Calculated properties

amorphous InGaZnO4 of low density (5.24 g/cm³), In atom (neighbours O at 2.04, 2.09, 2.10 and 2.10 Å; nearest metal Zn at 3.21 Å; 4.87 Å from the defect) at an O vacancy (charge +1; the missing O was bonded to 1 Ga and 2 Zn; nearest metals Ga at 1.9 Å, Zn at 2.3 Å, Zn at 2.3 Å, Zn at 3.1 Å and In at 3.7 Å) by HSE06 on r2SCAN geometries (remark: not checked against measurements; a learned potential made the glass; this method's Ga and In couplings were 30 to 70% too small in two measured radicals; the isotropic part lacks core polarization; this form is never the stable one in HSE06) -> isotropic ¹¹⁵In hyperfine coupling 40.8 MHz, principal ¹¹⁵In hyperfine value (smallest in size) 40.0 MHz, principal ¹¹⁵In hyperfine value (middle in size) 40.3 MHz, principal ¹¹⁵In hyperfine value (largest in size) 42.0 MHz